First-principles data

With PET-MAD-S 1.6 (machine-learned potential), we obtain for Pd2GeSi in Pmc21 (+1.8% shear strain between [001] and [100]) a ΔE vs. the undeformed cell of 1.009 meV/atom and a shear stress τ of 1.210 GPa.
Calculations on wurtzite ClLi (+1.6% [0001] uniaxial strain, lateral dimensions fixed) with RPBE yield a ΔE vs. the undeformed cell of 0.631 meV/atom and a σ_uniaxial (tensile > 0) of 0.535 GPa.
With PBEsol, we obtain for ordered Hf₀.₅Ti₀.₅N in C2 (+2.4% biaxial strain in (001), no Poisson relaxation) (remark: doubtful) a ΔE vs. the undeformed cell of 23.13 meV/atom.
Calculations on ordered Ta₁.₅Nb₀.₅O₅ in Pm (+2% biaxial strain in (001), no Poisson relaxation) with PBEsol yield a ΔE vs. the undeformed cell of 13.04 meV/atom and an average in-plane normal stress (+ tensile, − compressive) of 7.630 GPa.
Calculations on PbSnTe₂ in Pmma (-0.5% (001) biaxial strain) with PET-OMat-S (machine-learned potential) yield a ΔE vs. the undeformed cell of 0.289 meV/atom and an average in-plane normal stress (+ tensile, − compressive) of -0.261 GPa.
With MACE-MPA-0 (machine-learned potential), we obtain for As₃Ga₆NPSb in Cm (+1% (010) biaxial strain) a ΔE vs. the undeformed cell of 1.699 meV/atom and an average in-plane normal stress (+ tensile, − compressive) of 1.226 GPa.
Calculations on Al₃AsP₂ in P3m1 (-2.4% (0001) biaxial strain) with PW91 yield a ΔE vs. the undeformed cell of 14.17 meV/atom and an average in-plane normal stress (+ tensile, − compressive) of -4.496 GPa.
Calculations on ordered Sn₀.₂Si₀.₈C in P3m1 (under +1.12% shear between [11̄00] and [112̄0]) with PET-OMAD-S (machine-learned potential) yield a ΔE vs. the undeformed cell of 0.676 meV/atom and a shear stress τ of 1.689 GPa.
With LDA, we obtain for CNTiV in P4/mmm (-2% uniaxial deformation along [001]) (remark: doubtful) a ΔE vs. the undeformed cell of 7.939 meV/atom.
Calculations on Ge₂N₄Si in P2₁/m (+1.5% (001) biaxial strain) with SevenNet-l3i5 (machine-learned potential) yield a ΔE vs. the undeformed cell of 5.362 meV/atom and an average in-plane normal stress (+ tensile, − compressive) of 4.781 GPa.
Calculations on Hg₂Te₃Zn in C2 (+2% (100) biaxial strain) with PBEsol yield a ΔE vs. the undeformed cell of 3.293 meV/atom and an average in-plane normal stress (+ tensile, − compressive) of 0.865 GPa.
With PBE, we obtain for CuPt-ordered InP₀.₅As₀.₅ (+1.5% (0001) biaxial strain) a ΔE vs. the undeformed cell of 3.922 meV/atom and an average in-plane normal stress (+ tensile, − compressive) of 1.650 GPa.
Calculations on α-Ga₂O₃ in R3̄c (-1.5% (112̄0) biaxial strain) with PET-OMat-S (machine-learned potential) yield a ΔE vs. the undeformed cell of 4.925 meV/atom and an average in-plane normal stress (+ tensile, − compressive) of -5.377 GPa.
Calculations on ordered AgCl₀.₅Br₀.₅ in R3̄m (+1.5% (0001) biaxial strain) with GFN1-xTB (tight binding) yield a ΔE vs. the undeformed cell of 0.688 meV/atom and an average in-plane normal stress (+ tensile, − compressive) of 0.328 GPa.
With GFN1-xTB (tight binding), we obtain for AlGaInP₃ in Cm (-4.5% [010] uniaxial strain, lateral dimensions fixed) a ΔE vs. the undeformed cell of 19.51 meV/atom and a σ_uniaxial (tensile > 0) of -6.271 GPa.
With PBE, we obtain for Ruddlesden-Popper O₄Sr₂Ti in I4/mmm (+1% (110) biaxial strain) a ΔE vs. the undeformed cell of 1.959 meV/atom and an average in-plane normal stress (+ tensile, − compressive) of 2.425 GPa.
With PBEsol, we obtain for O₂Si in P6₂22 (+2.4% (101̄0) biaxial strain) a ΔE vs. the undeformed cell of 9.865 meV/atom and an average in-plane normal stress (+ tensile, − compressive) of 4.914 GPa.
With r²SCAN, we obtain for Al₄Cu₁₅ in P4/mmm (-3% (001) biaxial strain) (remark: doubtful) a ΔE vs. the undeformed cell of 12.13 meV/atom.
Calculations on N₂TaTi in P4/mmm (+2.4% (001) biaxial strain) with LDA (remark: doubtful) yield a ΔE vs. the undeformed cell of 27.80 meV/atom.
Calculations on BaNbO₆ScSr in P4/nmm (-3.6% uniaxial deformation along [110]) with PET-OMAD-S (machine-learned potential) yield a ΔE vs. the undeformed cell of 17.53 meV/atom and a σ_uniaxial (tensile > 0) of -12.15 GPa.
With LDA, we obtain for Ba₂F₂GaO₄Sc in I4/mmm (+1% biaxial strain in (110), no Poisson relaxation) a ΔE vs. the undeformed cell of 2.182 meV/atom and an average in-plane normal stress (+ tensile, − compressive) of 3.006 GPa.
With LDA, we obtain for MgS₃Ti in P1 (under +0.75% shear between [100] and [010]) a ΔE vs. the undeformed cell of 0.107 meV/atom and a shear stress τ of 0.242 GPa.
With GFN1-xTB (tight binding), we obtain for C₅Si₃ in P4̄3m (-1.5% (001) biaxial strain) a ΔE vs. the undeformed cell of 6.232 meV/atom and an average in-plane normal stress (+ tensile, − compressive) of -6.987 GPa.
With GFN1-xTB (tight binding), we obtain for ordered PbS₀.₂Te₀.₈ in I4/mmm (+3% [100] uniaxial strain, lateral dimensions fixed) a ΔE vs. the undeformed cell of 11.09 meV/atom and a σ_uniaxial (tensile > 0) of 4.138 GPa.